Simulation summary

| Formula | Symmetry | Case | Functional | Remark | Result |
|---|---|---|---|---|---|
| beta-Cl3Ti | - | - | LDA | doubtful | density of states within about 0.4 eV of the Fermi level 0.506 states/eV per atom |
| N2TiW | Cm | neutral W on the Ti site (W_Ti) (site 2 of 2), 24-atom supercell | vdW-DF-C09 | - | density of states within about 0.4 eV of the Fermi level 0.205 states/eV per atom |
| Se2Ti | - | Bi dopant on a Ti site (Bi_Ti) in a sheet, doped with 25% bismuth | PBEsol | doubtful | density of states within about 0.4 eV of the Fermi level 0.373 states/eV per atom |
| FeMnNi2 | I-4m2 | - | LDA | - | density of states within about 0.4 eV of the Fermi level 1.591 states/eV per atom; spin polarisation near the Fermi level 0.92 %; largest spin moment on one atom 0.446 μB |
| IrPt6Rh | P-6m2 | - | PBEsol | - | density of states within about 0.4 eV of the Fermi level 1.625 states/eV per atom |
| NbPt2Si3 | Pmc2_1 | - | r2SCAN+D3(BJ)-ATM+SOC | - | density of states within about 0.4 eV of the Fermi level 0.289 states/eV per atom |
| L12 CoNi3 | Pm-3m | neutral Ni vacancy, 32-atom cell | r2SCAN | doubtful: the cells may be in different spin or electronic states, so their differences needn't come from the stated change | density of states within about 0.4 eV of the Fermi level 1.098 states/eV per atom; spin polarisation near the Fermi level -75.48 %; net spin moment of the cell 32.48 μB; largest spin moment on one atom 2.053 μB |
| W2B | I4/mcm | Ti substituting for W, 1 in 16 | PBEsol | - | density of states within about 0.4 eV of the Fermi level 0.521 states/eV per atom |
| Se4Te2Ti3 | P-3m1 | P dopant on a Te site (P_Te), 1 out of 8 | r2SCAN+rVV10 | - | density of states within about 0.4 eV of the Fermi level 0.337 states/eV per atom |
| Pd2SSe3 | P2_1 | Bi dopant on a Se site (Bi_Se) (site 3 of 3), doped with 16.7% bismuth | rVV10 | - | density of states within about 0.4 eV of the Fermi level 0.448 states/eV per atom |
| MoN2Ti | P-6m2 | O dopant on a N site (O_N), 1 out of 18 | PBE | - | density of states within about 0.4 eV of the Fermi level 0.318 states/eV per atom |
| B4CoFe2Ni | Pm | - | r2SCAN | doubtful | density of states within about 0.4 eV of the Fermi level 0.456 states/eV per atom; spin polarisation near the Fermi level -13.20 %; largest spin moment on one atom 1.748 μB |
| rock salt LaSe | - | N dopant on a Se site (N_Se), 1 out of 16 | LDA | - | density of states within about 0.4 eV of the Fermi level 0.552 states/eV per atom |
| Sb2Ti | I4/mcm | neutral Ti self-interstitial (Ti_i), 24-atom supercell | SCAN | - | density of states within about 0.4 eV of the Fermi level 0.549 states/eV per atom |
| MoTaV4 | F-43m | - | r2SCAN | doubtful: the average over energy may be far from the value at the Fermi level itself, and can even change the other way | density of states within about 0.4 eV of the Fermi level 0.582 states/eV per atom |
| 211 MAX phase AlCZr2 | - | - | rev-vdW-DF2 | - | density of states within about 0.4 eV of the Fermi level 0.423 states/eV per atom |
| Ni3W4 | Fmm2 | Mn dopant on a W site (Mn_W) (site 4 of 4), doped with 12.5% manganese | vdW-DF-cx | - | density of states within about 0.4 eV of the Fermi level 0.898 states/eV per atom; spin polarisation near the Fermi level 3.77 %; net spin moment of the cell 1.741 μB; largest spin moment on one atom 1.922 μB |
| hexagonal B2Re | - | C dopant on a B site (C_B), 1 out of 16 | r2SCAN | - | density of states within about 0.4 eV of the Fermi level 0.174 states/eV per atom |
| Ge4NbTi | F222 | - | LDA | - | density of states within about 0.4 eV of the Fermi level 0.371 states/eV per atom |
| HfSi4Ti | Amm2 | Ga dopant on a Si site (Ga_Si) (site 3 of 4), doped with 5% gallium | vdW-DF | - | density of states within about 0.4 eV of the Fermi level 0.257 states/eV per atom |
| WMoO2S2 | P-6m2 | Al substituting for Mo, under -1% of biaxial strain in the (0001) plane (on the ordered crystal's own axes), 1 in 4 | PBEsol | doubtful | density of states within about 0.4 eV of the Fermi level 0.276 states/eV per atom |
| Ti4Ta2NbMoC8 | Pm | - | r2SCAN | - | density of states within about 0.4 eV of the Fermi level 0.305 states/eV per atom; energy of mixing from Ti2TaNbC4 and Ti2TaMoC4 in the R3m structure -0.972 meV/atom |
| HfN3Ti2 | Immm | - | PBE | - | density of states within about 0.4 eV of the Fermi level 0.418 states/eV per atom |
| HfNbS4 | P-3m1 | Ta dopant on a Nb site (Ta_Nb), 1 out of 4 | PBE | - | density of states within about 0.4 eV of the Fermi level 0.336 states/eV per atom |
| C2HgTi2 | P4mm | neutral C on the Hg site (C_Hg), 40-atom supercell | PBEsol | - | density of states within about 0.4 eV of the Fermi level 0.347 states/eV per atom |
| NbPtSSe5Sn | - | sheet | LDA | doubtful | density of states within about 0.4 eV of the Fermi level 0.412 states/eV per atom |
| HfN2Ti | P2/m | neutral N vacancy (V_N) (site 2 of 4), 24-atom supercell | rev-vdW-DF2 | - | density of states within about 0.4 eV of the Fermi level 0.385 states/eV per atom |
| Au4BaGa | P6/mmm | - | r2SCAN | - | density of states within about 0.4 eV of the Fermi level 0.282 states/eV per atom |
| CCr2Mo2N3 | P3m1 | W dopant on a Mo site (W_Mo) (next to 3 C and 3 N), doped with 25% tungsten | PBEsol | - | density of states within about 0.4 eV of the Fermi level 0.515 states/eV per atom |
| CHfNTi | R3m | - | PBE | - | density of states within about 0.4 eV of the Fermi level 0.279 states/eV per atom |
| AgCu2Pd3Sn2 | Pm | - | TPSS | - | density of states within about 0.4 eV of the Fermi level 0.375 states/eV per atom |
| Co2Fe3Ni | P4/mmm | Pd dopant on a Ni site (Pd_Ni), 1 out of 4 | PBE | - | density of states within about 0.4 eV of the Fermi level 0.895 states/eV per atom; spin polarisation near the Fermi level -61.45 %; net spin moment of the cell 47.9 μB; largest spin moment on one atom 2.750 μB |